DFT results

[r²SCAN+U] NiCo2As2O8 (space group Cmce, orthorhombic): mass density = 5.38 g/cc, energy above the convex hull of competing phases = 3 meV atom⁻¹
[DD-RSH-CAM] AlMg2F7 (space group C2/m, monoclinic): calculated Eg^dir − Eg (DD-RSH-CAM) = 0.44 eV
[AMSET without the carriers' screening of phonons (r²SCAN's bands fitted to HSE06's, with spin-orbit coupling)] cadmium diarsenide (space group P4_12_12, tetragonal), temperature: 300, bands: hse06, carriers: holes, doping: 19: Seebeck coefficient calculated with AMSET at 300 K and a hole concentration of 10¹⁹ cm⁻³ = 376 uV/K, (S²σ)_max for hole doping (AMSET, T = 300 K) = 18.9 μW/(cm K²), maximum p-type power factor along the best axis at 300 K from AMSET = 25.6 μW/(cm K²), thermoelectric power factor (PF) anisotropy ratio, best/worst axis, with hole doping optimized for the best axis (AMSET, T = 300 K) = 1.7, maximum p-type thermoelectric figure of merit at 300 K (assumed κL) = 0.46
[PBEsol] Dy3PbB (space group Pm-3m): mass density = 9.58 g/cc, energy above the convex hull of competing phases = 83 meV atom⁻¹, Fermi-level density of states = 0.28 per eV per atom
[phonons at Γ and the response to a field (r²SCAN+U)] Cu4Tl3KO4 (space group C2, monoclinic), temperature: 300, bands: hse06, carriers: holes, doping: 19: εs (AMSET input) = 12.5, polar phonon effective energy ħω_eff = 21 meV
[r2SCAN] CaSiAs2 (space group I-42d, tetragonal): cell volume per atom = 24 Å3/atom
[phonons alone in PBEsol, at 300 K] TiMgSc2B4N2 (space group R-3m, rhombohedral): electronic mean free path ℓ at T = 300 K = 32.5 nm
[G0W0 from r²SCAN] rock-salt tin monophosphide: inelastic lifetime τ of 2 eV electrons in the G0W0 approximation = 13.5 fs, hot-electron inelastic mean free path at 2 eV calculated with G0W0 = 14.7 nm, hot-electron inelastic mean free path at 5 eV calculated with G0W0 = 2.9 nm, τh at 2 eV (G₀W₀) = 12.5 fs, hot-hole inelastic mean free path λh at 2 eV from one-shot GW = 12.3 nm
[r2SCAN] LiDy2VO6 (space group Pm): cell volume per atom = 13 Å3/atom
[r²SCAN+rVV10] ZrNb2WO20As4 (space group P4, tetragonal): shear modulus = 57 GPa, Young modulus = 135 GPa
[HSEsol] wurtzite zinc telluride (space group P6_3mc, hexagonal): E_f = -0.6 eV atom⁻¹; vs experiment: ZnTe (zincblende, F-43m): formation enthalpy = -119.2 kJ/mol, or -0.6177 eV/atom (298 K)
[r²SCAN+rVV10] BiY2O2 (space group Cmce, orthorhombic), (100) slab: surface energy per unit area = 1.3 J m-2
[Boltzmann equation in r²SCAN] CaSnN2 (space group Fd-3m), temperature: 300: isotropic average of the lattice thermal conductivity tensor at 300 K (Boltzmann transport, r2SCAN meta-GGA) = 12.98 W/mK, r2SCAN BTE phonon thermal conductivity κph in the direction of poorest heat conduction at 300 K = 12.98 W/mK, κph anisotropy ratio (max/min, 300 K, r2SCAN-BTE) = 1.00, average phonon linewidth-to-frequency ratio at 300 K from the Boltzmann transport equation with r2SCAN = 1.69 %, off-diagonal fraction κOD/κL at 300 K (BTE, r2SCAN) = 3.89 %
[r2SCAN] Hf2SiAsTe2 (space group P-4m2, tetragonal): ρ(300 K) = 16 uOhm cm
[r2SCAN] Be3Li3As2P (space group Cmcm, orthorhombic): net magnetization = 0.0 μB per atom
[r2SCAN] MgLi3S8 (space group R-3, rhombohedral), wavelength: 633, thickness: 10: polarised reflectance contrast ΔR at 633 nm = 0 points, average C_abs/V of a small sphere in water (λ = 400–700 nm) = 5.6 μm² per μm³, average C_abs/V of a small sphere in water (λ = 700–1350 nm) = 23.3 μm² per μm³, imaginary part of the interband dielectric function averaged over 800–2500 nm = 5.9
[PBEsol] V4CAs3 (space group P63/mmc), (20-23) surface: surface energy per unit area = 1.9 J m-2
[r²SCAN+rVV10] zirconium dibromide (space group P6_3/mmc, hexagonal), (0001) slab: surface energy per unit area = 0.1 J m-2
[r²SCAN+U] V2W2O11 (space group P-1) (remark: without LO-TO splitting): maximum zone-center phonon frequency (no LO-TO splitting) = 1077 cm-1
[r²SCAN+rVV10] Sr2BiI (space group R-3m): calculated energy gap = 1.3 eV
[r²SCAN+rVV10] WMoTe4 (space group P-6m2), (10-14) surface (remark: may be polar): surface energy per unit area = 0.8 J m-2
[r²SCAN+rVV10] CdAg2GeTe4 (space group I-4, tetragonal), (213) slab (remark: may be polar): surface energy per unit area = 0.5 J m-2
[r2SCAN] Tm5Mg2S8 (space group I4/mmm): polarised reflectance contrast ΔR at 555 nm = 4 points
[r2SCAN] plutonium diboride (space group P6/mmm, hexagonal): site magnetic moment (max.) = 4.21 Bohr magnetons, spontaneous magnetization = 0.00 T, abs((N_↑ − N_↓)/(N_↑ + N_↓)) at EF = 0.00 %, lowest energy among non-FM spin configurations, referenced to FM = -122 meV per magnetic atom
[PBEsol] CuPd4H4 (space group I4/m, tetragonal): E_f = -0.1 eV atom⁻¹
[Meep, on r²SCAN+rVV10 with the gap of HSE06] PtIrHfScSb2 (space group R3m, rhombohedral): polarization extinction ratio (PER) of the wire grid at 248 nm = 41.1 dB, TM transmittance of the wire-grid polarizer at 248 nm = 40 %
[r²SCAN+rVV10] MgGeSb2 (space group I-42d, tetragonal): cell volume per atom = 31 Å3/atom
[r2SCAN] CuFe2InSe4 (space group I-42m): site magnetic moment (max.) = 3.27 Bohr magnetons, spontaneous magnetization = 0.00 T, lowest energy among non-FM spin configurations, referenced to FM = -152 meV per magnetic atom
[r²SCAN+rVV10] Th2Pt3PdSe8 (space group P-1, triclinic): mass density = 9.31 g/cc, energy above the convex hull of competing phases = 58 meV atom⁻¹, cohesive energy Ec = 5.11 eV atom⁻¹
[r2SCAN] Nb20Bi4O13 (space group P4/mmm, tetragonal): mass density = 8.61 g/cc, energy above the convex hull of competing phases = 76 meV atom⁻¹, cohesive energy Ec = 6.22 eV atom⁻¹, Fermi-level density of states = 0.39 per eV per atom
[r2SCAN] Al3Re5 (space group P4/mmm, tetragonal): cell volume per atom = 14 Å3/atom
[r²SCAN+rVV10] BaRbP (space group P-42_1m, tetragonal): E_f = -0.8 eV atom⁻¹